Computed values

Pt₂Ge in #139 by r2SCAN => bare plasma frequency ωpl 7.17 eV, rms electron group velocity at EF 11.3 ×10⁵ m/s, resistivity–mean free path product (ρλ) 11.2 ×10⁻¹⁶ Ω m², min. plasma freq. 5.96 eV, Drude plasma energy (maximum over directions) 9.13 eV, resistivity scaling figure of merit ρλ for the best axis 6.86 ×10⁻¹⁶ Ω m²
Sc6Ni5Al in Cmmm by r2SCAN => mean Bader charge on scandium atoms 1.46 e, mean Bader charge on nickel atoms -1.58 e, mean Bader charge on aluminum atoms -0.88 e
CuPtSbS₃ in #19, 121Sb Mössbauer parameters by r2SCAN => Sb isomer shift δ (vs. InSb) -5.39 mm/s, antimony nuclear quadrupole coupling e²Qq 9.36 mm/s, electric field gradient Vzz at Sb -21.3 ×10²¹ V/m², EFG asymmetry parameter η at the Sb site 0.51
La2Pt3Al4Ge in P-4m2 by r2SCAN => calculated electronic band gap 0.00 eV
LaMg2Ga2 in I4/mmm by r2SCAN => average QTAIM atomic volume of La 25.4 Å3, average QTAIM atomic volume of Mg 7.9 Å3, average QTAIM atomic volume of Ga 36.6 Å3
MgRuRhSn in #216 by r2SCAN => unscreened free-electron (Drude) plasma energy 5.59 eV, lowest plasmon excitation energy 18.05 eV, opaque-surface solar absorptance α_sol 46 %, VLT (10 nm film) 29 %, ⟨ε2^inter⟩ (800–2500 nm) 11
Ti₆RhSn₂ in #189 by r2SCAN => ρλ product along the least favorable axis 56.3 ×10⁻¹⁶ Ω m²
BaU₂O₇ in #141 by r2SCAN => bulk modulus K 80 GPa
Ba₃Ag₄Ge₂ in #12 by r2SCAN => real permittivity ε′ at 633 nm -6.4, imaginary relative permittivity (2nk) at 633 nm 14
Ca₂WO₅ in #5 by r2SCAN => occupation n_5d per W atom 3.1, centre of gravity of the occupied W 5d states with respect to the top of the valence band -4.01 eV, occupation n_2p per O atom 5.0, centre of gravity of the occupied O 2p states with respect to the top of the valence band -2.03 eV
BiAmO₃ in #12 by r2SCAN => electric field gradient Vzz at Bi -50.7 ×10²¹ V/m², EFG asymmetry parameter η at the Bi site 0.18, absolute value of the nuclear quadrupole coupling constant of bismuth 518 MHz, position of the highest-frequency peak in the bismuth NQR spectrum 86.0 MHz
ordered Rb₀.₅K₀.₅ClF₄ in #82 by r2SCAN shifted to the HSE06 gap => RI (long-wavelength limit) 1.64, electronic part of the relative permittivity (εel) 2.70, n at 589 nm 1.67, long-wavelength birefringence 0.402, birefringence (λ = 589 nm) 0.434, νd 33
Ra6TeS5 in C2/m by r2SCAN+rVV10 => electric field gradient Vzz at Te -0.50 ×10²¹ V/m², EFG asymmetry parameter η at the Te site 0.07
CaLaRh₄In₂ in #187 by r2SCAN => formation energy from the elements -0.53 eV per atom
KAgReCl₆ in #163 by r2SCAN+rVV10 => occupation n_3p per K atom 6.0, centre of gravity of the occupied K 3p states with respect to the top of the valence band -12.53 eV, occupation n_4d per Ag atom 9.9, centre of gravity of the occupied Ag 4d states with respect to the top of the valence band -1.66 eV, occupation n_5d per Re atom 4.9, centre of gravity of the occupied Re 5d states with respect to the top of the valence band -3.15 eV
Sr₅Cu₂In in #140 by r2SCAN => cell volume per atom 34.9 Å^3/atom
AlPO4·2H2O in P21/c by r2SCAN => electron effective mass along a direction 9° from [001] 0.50 m_0, electron effective mass me* along the b direction 0.51 m_0, me* at 9° from the (100) plane normal 0.52 m_0
KNiPaS₄ in #2 by r2SCAN => electron effective mass 21.00 m_0
LaCl₂F in #15 by r2SCAN => calculated smallest direct band-gap energy Eg,dir 4.89 eV
PbSe in #194 by r2SCAN+rVV10 => nearest-neighbour bond length d(Pb–Se) 3.08 Å
C₁₈H₁₀N₂SSe in #31 by r2SCAN+rVV10 => cell volume per atom 10.5 Å^3/atom
Rh₆IrPd in #12 by r2SCAN => reflectivity for light of wavelength 450 nm 78 %, reflectivity for light of wavelength 550 nm 81 %, reflectivity for light of wavelength 633 nm 82 %, reflectivity for light of wavelength 650 nm 82 %
Nb₂W₄Mo₃ in #164 by r2SCAN => G 121 GPa, Young's modulus 316 GPa, Poisson coefficient 0.30, mass density 13.8 g cm⁻³, modulus of hydrostatic compression 270 GPa, universal elastic anisotropy (AU) 0.20
Sr₂Pd₄AgGa₃ in #115 by r2SCAN => CIELAB lightness L* 83, colour parameter a* 1, colour coordinate b* 13, chroma in the CIE L*a*b* colour space 13
C₁₈H₂₀N₂ in #14 by r2SCAN+rVV10 => mean Bader charge on carbon atoms 0.09 e, mean Bader charge on hydrogen atoms 0.05 e, mean Bader charge on nitrogen atoms -1.26 e
YPtP in #194 by r2SCAN => occupation n_4d per Y atom 2.0, centre of gravity of the occupied Y 4d states with respect to the Fermi energy -3.34 eV, occupation n_5d per Pt atom 8.9, centre of gravity of the occupied Pt 5d states with respect to the Fermi energy -4.20 eV, occupation n_3p per P atom 3.8, centre of gravity of the occupied P 3p states with respect to the Fermi energy -4.35 eV
Sr₂CdSbP in #36 by r2SCAN+rVV10 => conduction-band density-of-states effective mass 0.18 m_0, effective DOS Nc (T = 300 K) 1.9e+18 cm^-3, energy difference between the first and second conduction bands 0.54 eV, effective mass (holes) 0.47 m_0, hole density-of-states effective mass 0.73 m_0, 300 K effective density of valence-band states NV 1.6e+19 cm^-3
U4PuO10 in R-3m by r2SCAN+U => μ0M 0.69 T, electron spin polarisation at εF 100 %
Fr₂AgBi in #63 by r2SCAN + spin-orbit coupling => VB spin splitting 0.00 meV, spin-splitting coefficient αVB 0.00 eV Å, CB spin splitting 0.00 meV, spin-splitting parameter α of the conduction band 0.00 eV Å
Hf₂TiAl in #51 by r2SCAN => ρλ product along the least favorable axis 39.5 ×10⁻¹⁶ Ω m²
C14H12CoN4 in C2/c by r2SCAN+rVV10 => G 10.1 GPa, Young's modulus 25.3 GPa, Poisson coefficient 0.25, mass density 1.46 g cm⁻³, modulus of hydrostatic compression 4.9 GPa, universal elastic anisotropy (AU) 19
CoSb2S2O4F12 in P-1 by r2SCAN+U+rVV10 => occupation n_3d per Co atom 7.1, centre of gravity of the occupied Co 3d states with respect to the top of the valence band -2.03 eV, occupation n_5s per Sb atom 0.6, centre of gravity of the occupied Sb 5s states with respect to the top of the valence band -8.52 eV, occupation n_5p per Sb atom 0.8, centre of gravity of the occupied Sb 5p states with respect to the top of the valence band -5.20 eV